When a C atom (in C12H31MoN4; bonded to N and 3 C; C-N 1.44 Å, C-C 1.54 Å) of the adsorbed product of the step O-H* + Mo(NtBu)2(NMe2)2 → O-Mo(NtBu)(NHtBu)(NMe2)2* on α-cristobalite SiO₂(101) with 4.9 Q³ silanols/nm² (at a coverage of 0.61/nm²) is calculated with HSE06 ΔSCF on r²SCAN+rVV10 geometries (remark: not checked against measurements; the product may have lower forms), the core-level C 1s binding-energy shift (relative to C bonded to N and 3 C in gaseous Mo(NtBu)2(NMe2)2) is 1.06 eV. We ran r²SCAN ΔSCF on r²SCAN+rVV10 geometries on a C atom (bonded to 3 H and C) of intact adsorbed Pt(MeCp)Me3 on Ir(111), with a quarter layer of O in fcc hollows (2×2) (coverage 0.98 per nm²) (remark: not checked against measurements) and found that its core-level C 1s binding-energy shift (relative to C bonded to 3 H and C in gaseous Pt(MeCp)Me3, after adding the adsorbate-free surface's work function) is 0.01 eV, its initial-state part of the C 1s shift (relative to C bonded to 3 H and C in gaseous Pt(MeCp)Me3, after adding the adsorbate-free surface's work function) is 1.41 eV and its final-state (screening) part of the C 1s shift (relative to C bonded to 3 H and C in gaseous Pt(MeCp)Me3, after adding the adsorbate-free surface's work function) is -1.40 eV.